At the r2SCAN with a full core hole level, an O atom (neighbours Ga at 1.83 Å (which has 4 O), In at 2.10 Å (5 O), In at 2.30 Å (5 O)) in a-InGaZnO4 obtained at a quenching rate of 270 K ps⁻¹ (defect-free, quenched sample 3, 1 eV broadening, energy scale calibrated to ZnO's measured peak) (remark: not checked against measurements; a learned potential made the glass) shows an O K-edge σ_abs at peak 1 of 3 of 0.87 Mb, an O K-edge absorption cross section at the 2nd of 3 peaks of 1.03 Mb and a photoabsorption cross-section σ at the 3rd of 3 O K-edge peaks of 0.60 Mb.